PBEsol+DMFT gives cubic niobium ditelluride (space group Pa-3) a largest lasting magnetic moment of any d shell in the paramagnetic regime of 1.277 μ_B, a largest instantaneous d-shell magnetic moment of 2.099 μ_B and a mass enhancement m*/m of 2.372. SevenNet-l3i5 (machine-learned potential) gives orthorhombic ordered Sc0.25Al0.5Ga0.25N (space group Cmmm) a Voigt–Reuss–Hill shear modulus of 104.2 GPa, a VRH-averaged elastic modulus E of 270.8 GPa, a Poisson's ratio from the Hill-averaged bulk and shear moduli of 0.300, a polycrystalline longitudinal elastic wave velocity vl of 8.658 km s⁻¹, an aggregate shear-wave velocity VS of 4.631 km s⁻¹ and a Debye temperature from elastic constants of 724.6 K.